Simulation summary

When Ge3SiO8 in P3221 is calculated with r2SCAN meta-GGA, the hole polaron coupling constant α is 11 and the Fröhlich α for electrons is 1.7.

When holes in orthorhombic Ag2SO4 in Fddd is calculated with HSE06 with spin–orbit coupling, the maximum PF/τ at 300 K is 19 ×10¹⁰ W/(m K² s), the maximum PF/τ at 600 K is 34 ×10¹⁰ W/(m K² s) and the maximum PF/τ at 900 K is 39 ×10¹⁰ W/(m K² s).